Q: What does PBEsol+DMFT give for güggenite (MgCu2O3)?
A: The max. long-lived d moment (PM state) is 0.855 μB and the largest equal-time local magnetic moment of any d shell is 0.937 μB.